Computed values

Crystal & Space group & Case & Functional & Result \\
\hline
SrMn2ScAsO3 & I4mm & (110) surface & DFT (r2SCAN) & surface formation energy 1.13 J/m2 \\
AlN$_{4}$TaTi & P2/m, #10 & - & DFT (r2SCAN) & density ρ 6.89 g cm⁻³; energy relative to the most stable decomposition products 393 meV/atom; cohesive energy E$_{c}$ 6.18 eV per atom \\
Th4NiC2N2 & I4/mmm & - & DFT (r2SCAN) & cell volume per atom 17.4 A^3/atom \\
Cu$_{3}$RuSi$_{3}$ & P1, #1 & - & DFT (r2SCAN) & density ρ 6.90 g cm⁻³; energy relative to the most stable decomposition products 153 meV/atom; cohesive energy E$_{c}$ 4.70 eV per atom; total density of states (TDOS) at E$_{F}$ 0.21 per eV per atom \\
Mn2Pd & Cmcm & - & DFT (r2SCAN) & E$_{f}$ -0.36 eV per atom \\
Au$_{4}$Cu$_{2}$O$_{3}$ & P$\bar{4}$m2, #115 & - & DFT (r2SCAN) & maximum local moment m$_{max}$ 0.26 μB; magnetisation μ$_{0M}$ 0.00 T; abs(P(E$_{F}$)) 0.00 %; energy of the lowest non-ferromagnetic order relative to the ferromagnetic state -6 meV per magnetic atom \\
CoGaNi$_{6}$ & P4/mmm, #123 & (111) face & DFT (r2SCAN) & surface formation energy 2.25 J/m2 \\
Bi2Pd2O2Te & I4mm & - & r2SCAN+rVV10 & E$_{f}$ -0.66 eV per atom \\